Calculated properties

Task: estimate the derived from AMSET without the carriers' screening of phonons (r2SCAN's bands fitted to HSE06's, with spin-orbit coupling), and from the phonons' Boltzmann equation (r2SCAN+rVV10) result for trigonal MgZnSeS [P3m1, no. 156].
Answer: ZT_max (n-type, T = 900 K, κ_ph scaled from 300 K) 0.076

Q: What does derived from AMSET without the carriers' screening of phonons (r2SCAN's bands fitted to HSE06's, with spin-orbit coupling), and from the phonons' Boltzmann equation (r2SCAN) give for pyroxene-type BiGaO3?
A: The ZT_max (n-type, T = 900 K, κ_ph scaled from 300 K) is 0.142.

Task: estimate the derived from AMSET without the carriers' screening of phonons (r2SCAN's bands fitted to HSE06's, with spin-orbit coupling), and from the phonons' Boltzmann equation (r2SCAN) result for byströmite (MgSb2O6).
Answer: ZT_max (n-type, T = 900 K, κ_ph scaled from 300 K) 0.0239

Task: estimate the derived from AMSET without the carriers' screening of phonons (r2SCAN's bands fitted to HSE06's, with spin-orbit coupling), and from the phonons' Boltzmann equation (r2SCAN+rVV10) result for BaAu2SnS4 [I222].
Answer: ZT_max (n-type, T = 900 K, κ_ph scaled from 300 K) 0.42

Q: What does derived from AMSET without the carriers' screening of phonons (r2SCAN's bands fitted to HSE06's, with spin-orbit coupling), and from the phonons' Boltzmann equation (r2SCAN) give for Ruddlesden-Popper Ba2SnO4?
A: The ZT_max (n-type, T = 900 K, κ_ph scaled from 300 K) is 0.081.

Task: estimate the derived from AMSET without the carriers' screening of phonons (r2SCAN's bands fitted to HSE06's, with spin-orbit coupling), and from the phonons' Boltzmann equation (r2SCAN) result for orthorhombic magnesium cadmium selenide MgCdSe2 [Pna2_1, no. 33] (temperature: 300).
Answer: ZT_max (n-type, T = 900 K, κ_ph scaled from 300 K) 0.222

Task: estimate the derived from AMSET without the carriers' screening of phonons (r2SCAN's bands fitted to HSE06's, with spin-orbit coupling), and from the phonons' Boltzmann equation (r2SCAN) result for rhombohedral ScGa(BO3)2 [R-3, no. 148].
Answer: ZT_max (n-type, T = 900 K, κ_ph scaled from 300 K) 0.0336

Task: estimate the derived from AMSET without the carriers' screening of phonons (r2SCAN's bands fitted to HSE06's, with spin-orbit coupling), and from the phonons' Boltzmann equation (r2SCAN+rVV10) result for chalcopyrite BeGeP2.
Answer: ZT_max (n-type, T = 900 K, κ_ph scaled from 300 K) 0.229

Task: estimate the derived from AMSET without the carriers' screening of phonons (r2SCAN's bands fitted to HSE06's, with spin-orbit coupling), and from the phonons' Boltzmann equation (r2SCAN+rVV10) result for trigonal calcium bismuth selenide Ca2Bi2Se5 [P-3m1, no. 164].
Answer: ZT_max (n-type, T = 900 K, κ_ph scaled from 300 K) 0.398

Task: estimate the derived from AMSET without the carriers' screening of phonons (r2SCAN's bands fitted to HSE06's, with spin-orbit coupling), and from the phonons' Boltzmann equation (r2SCAN) result for orthorhombic magnesium cadmium oxide MgCdO2 [Pna2_1, no. 33] (temperature: 300).
Answer: ZT_max (n-type, T = 900 K, κ_ph scaled from 300 K) 0.075

Task: estimate the derived from AMSET without the carriers' screening of phonons (r2SCAN's bands fitted to HSE06's, with spin-orbit coupling), and from the phonons' Boltzmann equation (r2SCAN) result for trigonal magnesium cadmium oxide Mg2CdO3 [P-3m1, no. 164].
Answer: ZT_max (n-type, T = 900 K, κ_ph scaled from 300 K) 0.053

Q: What does derived from AMSET without the carriers' screening of phonons (r2SCAN's bands fitted to HSE06's, with spin-orbit coupling), and from the phonons' Boltzmann equation (r2SCAN+rVV10) give for orthorhombic cesium yttrium zinc telluride CsYZnTe3 [Cmcm, no. 63]?
A: The ZT_max (n-type, T = 900 K, κ_ph scaled from 300 K) is 0.88.

Task: estimate the derived from AMSET without the carriers' screening of phonons (r2SCAN's bands fitted to HSE06's, with spin-orbit coupling), and from the phonons' Boltzmann equation (r2SCAN) result for monoclinic calcium bismuth oxide CaBi4O9 [P2/c, no. 13].
Answer: ZT_max (n-type, T = 900 K, κ_ph scaled from 300 K) 0.198

Task: estimate the derived from AMSET without the carriers' screening of phonons (r2SCAN's bands fitted to HSE06's, with spin-orbit coupling), and from the phonons' Boltzmann equation (r2SCAN+rVV10) result for CaMgS2 [R-3m].
Answer: ZT_max (n-type, T = 900 K, κ_ph scaled from 300 K) 0.258

Q: What does derived from AMSET without the carriers' screening of phonons (r2SCAN's bands fitted to HSE06's, with spin-orbit coupling), and from the phonons' Boltzmann equation (r2SCAN) give for La3GaO6 [Cmc21]?
A: The ZT_max (n-type, T = 900 K, κ_ph scaled from 300 K) is 0.0733.

Task: estimate the derived from AMSET without the carriers' screening of phonons (r2SCAN's bands fitted to HSE06's, with spin-orbit coupling), and from the phonons' Boltzmann equation (r2SCAN) result for orthorhombic La(CN2)F [Cmcm, no. 63].
Answer: ZT_max (n-type, T = 900 K, κ_ph scaled from 300 K) 0.161

Q: What does derived from AMSET without the carriers' screening of phonons (r2SCAN's bands fitted to HSE06's, with spin-orbit coupling), and from the phonons' Boltzmann equation (r2SCAN) give for cubic calcium indium oxide CaIn2O4 [Fd-3m, no. 227]?
A: The ZT_max (n-type, T = 900 K, κ_ph scaled from 300 K) is 0.0478.

Task: estimate the derived from AMSET without the carriers' screening of phonons (r2SCAN's bands fitted to HSE06's, with spin-orbit coupling), and from the phonons' Boltzmann equation (r2SCAN+rVV10) result for orthorhombic calcium cadmium selenide CaCd2Se3 [Imm2, no. 44].
Answer: ZT_max (n-type, T = 900 K, κ_ph scaled from 300 K) 0.448

Task: estimate the derived from AMSET without the carriers' screening of phonons (r2SCAN's bands fitted to HSE06's, with spin-orbit coupling), and from the phonons' Boltzmann equation (r2SCAN) result for SrB2O4 [Pbcn].
Answer: ZT_max (n-type, T = 900 K, κ_ph scaled from 300 K) 0.106

Q: What does derived from AMSET without the carriers' screening of phonons (r2SCAN's bands fitted to HSE06's, with spin-orbit coupling), and from the phonons' Boltzmann equation (r2SCAN+rVV10) give for trigonal magnesium zinc selenide MgZn4Se5 [P3m1, no. 156]?
A: The ZT_max (n-type, T = 900 K, κ_ph scaled from 300 K) is 0.099.

Task: estimate the derived from AMSET without the carriers' screening of phonons (r2SCAN's bands fitted to HSE06's, with spin-orbit coupling), and from the phonons' Boltzmann equation (r2SCAN) result for wakefieldite (YVO4).
Answer: ZT_max (n-type, T = 900 K, κ_ph scaled from 300 K) 0.0685

Q: What does derived from AMSET without the carriers' screening of phonons (r2SCAN's bands fitted to HSE06's, with spin-orbit coupling), and from the phonons' Boltzmann equation (r2SCAN) give for calcite-type GaBO3?
A: The ZT_max (n-type, T = 900 K, κ_ph scaled from 300 K) is 0.0421.

Q: What does derived from AMSET without the carriers' screening of phonons (r2SCAN's bands fitted to HSE06's, with spin-orbit coupling), and from the phonons' Boltzmann equation (r2SCAN) give for monoclinic lead zirconium oxide PbZrO4 [P2/c, no. 13] (temperature: 300)?
A: The ZT_max (n-type, T = 900 K, κ_ph scaled from 300 K) is 0.143.

Task: estimate the derived from AMSET without the carriers' screening of phonons (r2SCAN's bands fitted to HSE06's, with spin-orbit coupling), and from the phonons' Boltzmann equation (r2SCAN+rVV10) result for tetragonal B2AsP [I-42d, no. 122].
Answer: ZT_max (n-type, T = 900 K, κ_ph scaled from 300 K) 0.137

Task: estimate the derived from AMSET without the carriers' screening of phonons (r2SCAN's bands fitted to HSE06's, with spin-orbit coupling), and from the phonons' Boltzmann equation (r2SCAN+rVV10) result for BeSnP2 [I-42d].
Answer: ZT_max (n-type, T = 900 K, κ_ph scaled from 300 K) 0.299

Task: estimate the derived from AMSET without the carriers' screening of phonons (r2SCAN's bands fitted to HSE06's, with spin-orbit coupling), and from the phonons' Boltzmann equation (r2SCAN) result for orthorhombic barium lanthanum gallium oxide BaLaGa3O7 [Cmm2, no. 35].
Answer: ZT_max (n-type, T = 900 K, κ_ph scaled from 300 K) 0.177

Q: What does derived from AMSET without the carriers' screening of phonons (r2SCAN's bands fitted to HSE06's, with spin-orbit coupling), and from the phonons' Boltzmann equation (r2SCAN) give for In2AlP3 [I-4m2]?
A: The ZT_max (n-type, T = 900 K, κ_ph scaled from 300 K) is 0.247.

Q: What does derived from AMSET without the carriers' screening of phonons (r2SCAN's bands fitted to HSE06's, with spin-orbit coupling), and from the phonons' Boltzmann equation (r2SCAN) give for Ca2GeO4 [Pnma]?
A: The ZT_max (n-type, T = 900 K, κ_ph scaled from 300 K) is 0.067.

Task: estimate the derived from AMSET without the carriers' screening of phonons (r2SCAN's bands fitted to HSE06's, with spin-orbit coupling), and from the phonons' Boltzmann equation (r2SCAN+rVV10) result for trigonal WTeS [P-3m1, no. 164].
Answer: ZT_max (n-type, T = 900 K, κ_ph scaled from 300 K) 0.57

Q: What does derived from AMSET without the carriers' screening of phonons (r2SCAN's bands fitted to HSE06's, with spin-orbit coupling), and from the phonons' Boltzmann equation (r2SCAN) give for MgCd2Se2S [Cmc21]?
A: The ZT_max (n-type, T = 900 K, κ_ph scaled from 300 K) is 0.241.

Q: What does derived from AMSET without the carriers' screening of phonons (r2SCAN's bands fitted to HSE06's, with spin-orbit coupling), and from the phonons' Boltzmann equation (r2SCAN) give for triclinic scandium gallium oxide Sc4Ga4O11 [P1, no. 1]?
A: The ZT_max (n-type, T = 900 K, κ_ph scaled from 300 K) is 0.1496.

Task: estimate the derived from AMSET without the carriers' screening of phonons (r2SCAN's bands fitted to HSE06's, with spin-orbit coupling), and from the phonons' Boltzmann equation (r2SCAN+U) result for scheelite SrWO4.
Answer: ZT_max (n-type, T = 900 K, κ_ph scaled from 300 K) 0.1007